Task: estimate the r2SCAN+rVV10 result for rhombohedral La₇ZnCl₁₂ (#148).
Answer: m*_DOS (electrons) 2.3 m0, effective density of states at the conduction band edge at 300 K 8.5e+19 cm^-3, E(next same-spin CB) − E(lowest CB) 0.28 eV, effective mass of a hole (m*_h) 0.51 m0, effective hole mass for density of states calculations 2.2 m0 and valence band effective density of states N_v at 300 K 8.2e+19 cm^-3

Task: estimate the r²SCAN result for Y2RuRh (P4/mmm).
Answer: ε_2^inter(3 eV) 9.1 and ε_2^inter(5 eV) 10

Q: What does r2SCAN+rVV10 give for tetragonal CsRbAg₂Br₄ (#123)?
A: The m*_DOS (electrons) is 0.38 m0, the effective density of states at the conduction band edge at 300 K is 5.8e+18 cm^-3, the E_CB2 − E_CB1 is 1.52 eV, the effective mass of a hole (m*_h) is 0.62 m0, the effective hole mass for density of states calculations is 1.7 m0 and the valence band effective density of states N_v at 300 K is 5.7e+19 cm^-3.

Task: estimate the r2SCAN+rVV10 result for monoclinic C₁₃H₁₅O₄P (#4).
Answer: nearest-neighbour H–O distance 0.99 Å, nearest-neighbour C–H distance 1.08 Å, nearest-neighbour spacing d(C–C) 1.37 Å, nearest-neighbour C–O distance 1.37 Å and nearest-neighbour P–O distance 1.49 Å